At the PET-OMat-S (machine-learned potential) level, Sc5Si2Te2 (#64) shows a lowest optical phonon at the zone centre (negative if imaginary) of 62.23 cm⁻¹.
At the PET-OMat-S (machine-learned potential) level, CoCuNi (#129) shows a lowest optical phonon at the zone centre (negative if imaginary) of 104.1 cm⁻¹.
According to GGA-PBEsol, Ag2GeS2Se (#36) has a lowest optical phonon at the zone centre (negative if imaginary) of 27.68 cm⁻¹.
According to MACE-MPA-0 (machine-learned potential), Al3Ge2PtY3 (#189) has a lowest optical phonon at the zone centre (negative if imaginary) of 79.39 cm⁻¹.
At the GGA-PBEsol level, Ge3Ru4V (#139) shows a lowest optical phonon at the zone centre (negative if imaginary) of 112.0 cm⁻¹.
At the SevenNet-l3i5 (machine-learned potential) level, GeSc3Te2 (#70) shows a lowest optical phonon at the zone centre (negative if imaginary) of 47.01 cm⁻¹.
According to PET-OMat-S (machine-learned potential), Au4Ti3 (#139) has a lowest optical phonon at the zone centre (negative if imaginary) of 60.58 cm⁻¹.
At the r²SCAN level, InAl2C (P63/mmc) shows a lowest optical phonon at the zone centre (negative if imaginary) of 44.52 cm⁻¹.
At the optB88-vdW level, CHf2N4 (#164) shows a lowest optical phonon at the zone centre (negative if imaginary) of 115.2 cm⁻¹.
According to PET-OMat-S (machine-learned potential), Co2Fe2NiPt (#164) has a lowest optical phonon at the zone centre (negative if imaginary) of 125.2 cm⁻¹.
According to GGA-PBEsol, Sc2N (R-3m) has a lowest optical phonon at the zone centre (negative if imaginary) of 51.68 cm⁻¹.
At the GGA-PBEsol level, Fe3Hf4Mn (#123) shows a lowest optical phonon at the zone centre (negative if imaginary) of 56.13 cm⁻¹.
According to GGA-PBEsol, CaIr4Si2 (P42/mnm) has a lowest optical phonon at the zone centre (negative if imaginary) of 71.18 cm⁻¹.
According to GGA-PBEsol, Mn3Zn2Ga2 (C2/m) has a lowest optical phonon at the zone centre (negative if imaginary) of 113.3 cm⁻¹.
According to GGA-PBEsol, HfSeTi2 (#63) has a lowest optical phonon at the zone centre (negative if imaginary) of 80.07 cm⁻¹.
According to PET-OMat-S (machine-learned potential), Au2RuY3 (#123) has a lowest optical phonon at the zone centre (negative if imaginary) of 47.51 cm⁻¹.
According to PET-MAD-S 1.6 (machine-learned potential), aluminium orthovanadate (#12) has a lowest optical phonon at the zone centre (negative if imaginary) of 135.7 cm⁻¹.
According to PET-OMat-S (machine-learned potential), C2CrNb2W (#99) has a lowest optical phonon at the zone centre (negative if imaginary) of 121.6 cm⁻¹.
According to PET-OMat-S (machine-learned potential), AlBa2LiS4 (#11) has a lowest optical phonon at the zone centre (negative if imaginary) of 16.33 cm⁻¹.
According to PET-OMat-S (machine-learned potential), In2NiSc2Sn4 (#65) has a lowest optical phonon at the zone centre (negative if imaginary) of 46.52 cm⁻¹.
At the EAM (force field) level, Co3PtNi2 (I41/amd) shows a lowest optical phonon at the zone centre (negative if imaginary) of 75.25 cm⁻¹.
At the GGA-PBEsol level, Na6OTe2 (#164) shows a lowest optical phonon at the zone centre (negative if imaginary) of 40.69 cm⁻¹.
According to LDA, Sc2FeAg (P4/mmm) has a lowest optical phonon at the zone centre (negative if imaginary) of 112.3 cm⁻¹.
According to GGA-PBEsol, Al3PAs2 (P63mc) has a lowest optical phonon at the zone centre (negative if imaginary) of 44.80 cm⁻¹.